Crystal & Space group & Case & Method & Mean density of states in a window of roughly ±0.4 eV centred on EF [states/eV per atom] \\
\hline
monoclinic Au2AgTe4 & C2/c, #15 & neutral Au-on-Ag antisite, supercell size: 28 atoms & r2SCAN & 0.364 \\
monoclinic TiMo3S7Se & Pm, #6 & Te incorporated on the S sublattice (site 6 of 7), 1 out of 28 & GFN1-xTB (tight binding) & 0.456 \\
monoclinic ZrAuGe2 & C2/m, #12 & Hg incorporated on the Au sublattice, 1 out of 8 & PBEsol & 0.419 \\
tetragonal ZrNi5Si & P4/mmm, #123 & - & HISS & 0.219 \\
hexagonal BaAg2Ga3 & P6/mmm, #191 & - & r²SCAN-L & 0.373 \\
Co2AlSi2 & P-3m1 & Sc substituting for Al, 1 in 9 & PBEsol & 0.350 \\
tetragonal CaNiRuGe2 & I-4m2, #119 & - & HSE06 & 0.266 \\
Ti4Co7Ge6 & Im-3m & Li substituting for Ti, 1 in 8 & r2SCAN & 0.509 \\